DFT results

Formula  Symmetry  Theory  Result
Ag2RuNbO6  R-3  r2SCAN  theoretical density 6.41 g cm⁻³
MgNi2GaH  P4/mmm  r2SCAN  theoretical density 6.59 g cm⁻³; ΔE vs. competing phases 28 meV/atom; E_coh 3.55 eV per atom; density of states at the Fermi level 0.30 per eV per atom
Li3Fe2MoO6  C2/m  r2SCAN  theoretical density 4.88 g cm⁻³; ΔE vs. competing phases 55 meV/atom; E_coh 5.00 eV per atom
Mn2NF  I-42d  r2SCAN+U  theoretical density 4.13 g cm⁻³
Rh3Tl4In2  I4/mcm  r2SCAN  theoretical density 11.71 g cm⁻³; ΔE vs. competing phases 84 meV/atom; E_coh 3.43 eV per atom; density of states at the Fermi level 0.44 per eV per atom
Zr3Ir2Al  Fd-3m  r2SCAN  theoretical density 10.37 g cm⁻³; ΔE vs. competing phases 5 meV/atom; E_coh 6.72 eV per atom; density of states at the Fermi level 0.58 per eV per atom
Mg2ThSe4  Cccm  r2SCAN+rVV10  theoretical density 5.67 g cm⁻³; ΔE vs. competing phases 118 meV/atom; E_coh 4.57 eV per atom
GdRh2GeSi  I4mm  r2SCAN  theoretical density 9.06 g cm⁻³; ΔE vs. competing phases -6 meV/atom; E_coh 5.75 eV per atom; density of states at the Fermi level 0.28 per eV per atom
CH3BF2  P21/m  r2SCAN+D4  theoretical density 1.45 g cm⁻³; ΔE vs. competing phases 3 meV/atom
Pb2AlTaO6  Fm-3m  r2SCAN  theoretical density 9.88 g cm⁻³; E_coh 5.85 eV per atom
LiLaP2  P21/m  r2SCAN  theoretical density 4.25 g cm⁻³; ΔE vs. competing phases 37 meV/atom; E_coh 4.25 eV per atom; density of states at the Fermi level 0.08 per eV per atom
NiScO3  R3  r2SCAN+U+rVV10  theoretical density 4.97 g cm⁻³